First-principles data

Q: What does PBEsol give for orthorhombic Co2RuV3Si3 [Imm2, #44] ((001)-plane biaxial strain: +2.4%)?
A: The density of states within about 0.2 eV of the Fermi level is 0.564 states/eV per atom, the energy relative to the unstrained cell is 13.73 meV/atom and the mean in-plane stress, positive in tension is 6.582 GPa.

Task: estimate the rev-vdW-DF2 result for SiTeH2 [P4/mmm] (remark: without LO-TO splitting).
Answer: highest zone-center phonon 1153 cm-1